| Crystal | Space group | Method | E_form [eV per atom] |
|---|---|---|---|
| rhombohedral Ga3Y8Te4S | R-3m | r2SCAN+rVV10 | -1.36 |
| monoclinic C13H14BrNO3 | C2 | r2SCAN+rVV10 | -0.22 |